{"compound": "Mn₇S₂Cl₁₀", "space_group": "No. 10", "system": "transition: Curie", "method": "r²SCAN+U+rVV10 fit to orders, mean field", "mean-field Curie temperature from energy mapping [K]": 143}
{"compound": "Ba₂Ag₂Se₃", "space_group": "No. 166", "method": "r²SCAN+rVV10", "E_f [eV/atom]": -1.42}
{"compound": "In₃SbSeS₂", "space_group": "No. 156", "method": "r²SCAN with spin-orbit coupling", "E_g (r2SCAN+SOC) [eV]": 0.00}
{"compound": "HgTl₄Te₃", "space_group": "No. 72", "method": "r²SCAN+rVV10", "bulk modulus B_0 [GPa]": 26}
{"compound": "FeBPO4(OH)2", "space_group": "P3221", "method": "r²SCAN+U", "remark": "the magnetic order is undecided", "maximum magnetic moment on an individual atom [Bohr magnetons]": 3.51, "magnetisation μ_0M [T]": 0.45}
{"compound": "BaSbO₂Cl", "space_group": "No. 63", "method": "hybrid DFT (HSE06)", "calculated E_g^dir [eV]": 4.05}
{"compound": "cubic ZrBaO₃", "method": "r²SCAN+rVV10", "net spin moment [μ_B/atom]": 0.00}
{"compound": "Co₃Mo₂Si Laves phase", "method": "DFT (r2SCAN)", "remark": "the magnetic order is undecided", "net spin moment [μ_B/atom]": 0.11}